- MnIrAl2 in No. 123: DFT (r2SCAN) magnetic moment per atom 0.7 μB/atom